Simulation summary

* HfSnS$_2$Te$_2$ (space group No. 156): r²SCAN+D3(BJ)+SOC heat of formation -0.84 eV atom⁻¹
* Nb2WMo (space group Cmm2): MACE-MPA-0 (machine-learned potential) (remark: without LO-TO splitting) ω$_{max}$(Γ) 225 1/cm
* NiPtAs$_2$ (space group No. 164): DFT (PBEsol) Θ$_D$ (elastic) 253.9 K
* Ge$_3$STe$_2$ (space group No. 8): DFT (PBEsol) average volume per atom 23.9 Å3/atom
* PdPtSe$_2$ (space group No. 47), cell parameters taken from PdPtS$_2$: DFT (PBEsol) density of states within about 0.2 eV of the Fermi energy 0.066 states/eV per atom
* YIn$_6$GaN$_8$ (space group No. 156): PET-OMAD-S (machine-learned potential) G$_{Hill}$ 37.90 GPa, isotropic Young's modulus in the Voigt–Reuss–Hill (VRH) scheme 103.6 GPa, C$_{11}$ 192.2 GPa, C$_{12}$ 100.5 GPa, C$_{13}$ 90.89 GPa, C$_{33}$ 214.6 GPa
* Mg$_3$Sc$_4$Rh (space group No. 123): SevenNet-0 (machine-learned potential) (remark: doubtful: it relaxed to a cell whose proportions differ from the given one's by over 8%) C$_{44}$ 21.66 GPa, polycrystalline Poisson's ratio ν (Hill average) 0.397, longitudinal wave velocity of the polycrystalline aggregate 4.741 km/s, polycrystalline transverse sound velocity 1.963 km/s, Θ$_D$ (elastic) 237.6 K
* Sc3IrRuTl (space group I4/mmm): hybrid DFT (HSE06) average volume per atom 18.6 Å3/atom
* SrPb$_5$Te$_6$ (space group No. 12): DFT (PBEsol) average electron effective mass 0.15 m₀
* iron diantimonide (FeSb$_2$) (space group No. 140): DFT (PBEsol) density of states within about 0.2 eV of the Fermi energy 0.924 states/eV per atom, spin polarisation of the electronic states near the Fermi level -41.41 %, maximum local spin moment 2.066 μ_B
* K$_2$Cd$_2$STe$_2$ (space group No. 12): DFT (r2SCAN) average volume per atom 33.6 Å3/atom
* Cs2CaZn2Se3S (space group Cm): PBEsol+D3(BJ) (remark: doubtful) hole effective mass (harmonic mean over directions) 0.633 m₀
* BaCa$_2$I$_2$Br$_4$ (space group No. 5): hybrid DFT (HSE06) (remark: doubtful: it includes the strain energy of another functional's geometry) excess enthalpy over a mechanical mixture of P$\bar{3}$1m BaCa$_2$Br$_6$ and P$\bar{3}$1m BaCa$_2$I$_6$ 1.342 meV/atom
* Sn$_4$PbGeSi$_2$ (space group No. 8): DFT-LDA calculated VBM–CBM gap 0.00 eV
* NbRuCo2 (space group P4/mmm), +4.5% shear strain between [001] and [110]: r²SCAN+rVV10 density of states within about 0.2 eV of the Fermi energy 0.936 states/eV per atom, mean Fermi velocity ⟨v$_F$⟩ 3.467 10⁵ m/s, strain energy 14.05 meV/atom, shear stress component 7.930 GPa
* La$_3$CAs (space group No. 221), cell parameters taken from La$_3$CSb: DFT (PBEsol) density of states within about 0.2 eV of the Fermi energy 0.752 states/eV per atom, orientationally averaged unscreened plasma frequency 4.280 eV, orientationally averaged ρλ figure of merit 13.77 10⁻¹⁶ Ω m²
* Ni$_4$Zn$_3$Al (space group No. 139), under an applied pressure of 7.5 GPa: DFT (r2SCAN) average volume per atom 11.2 Å3/atom
* CoPt$_2$ (space group No. 71): PET-OMat-S (machine-learned potential) frequency of the lowest Γ-point optical mode (negative values denote imaginary frequencies) 94.95 1/cm
* Lu$_3$Y$_2$GaN$_6$ (space group No. 187): DFT-LDA average electron effective mass 0.44 m₀
* KLa2FeO6 (space group R-3): DFT (PBEsol) hole effective mass (harmonic mean over directions) 1.967 m₀, G$_{Hill}$ 23.89 GPa, isotropic Young's modulus in the Voigt–Reuss–Hill (VRH) scheme 63.92 GPa, C$_{11}$ 150.8 GPa, C$_{12}$ 56.33 GPa, C$_{13}$ 16.12 GPa
* Zr$_3$AgAl$_3$Si$_2$ (space group No. 189): DFT (r2SCAN) density of states within about 0.2 eV of the Fermi energy 0.592 states/eV per atom
* MoAlB4 (space group P6/mmm): DFT (r2SCAN) heat of formation -0.17 eV atom⁻¹
* Mg2AuGaS4 (space group I-42m): DFT (PBEsol) hole effective mass (harmonic mean over directions) 1.993 m₀
* AuAlSe$_2$ (space group No. 84), cell parameters taken from AgAlSe$_2$: evGW@r²SCAN calculated direct band gap 5.039 eV